DFT results

A nitrogen antisite on the aluminum site in wurtzite aluminum nitride [P6₃mc, #186] (charge -1, spin 1/2, about Cs symmetry, nucleus: Al with 4 N at 1.87 to 1.95 Å, 2.33 Å from the atom with the most spin, mean of 2 alike) was studied in r²SCAN on HSE06 geometries (remark: the isotropic part lacks core polarization), where its a_iso(²⁷Al) equals 14.7 MHz and its b(²⁷Al) = (A∥ − A_iso)/2 equals 1.76 MHz.

Within DD-PBE0 on HSE06 geometries, germanium incorporated on the aluminum sublattice in sapphire (alumina) (charge 0, spin 1/2, about C3 symmetry, nucleus: Al with 6 O at 1.84 to 1.98 Å, 2.85 Å from the atom with the most spin, mean of 3 alike) (remark: this charge is never the stable one; the isotropic part lacks core polarization) is found to have an a_iso(²⁷Al) of -4.51 MHz and a b(²⁷Al) = (A∥ − A_iso)/2 of 0.47 MHz.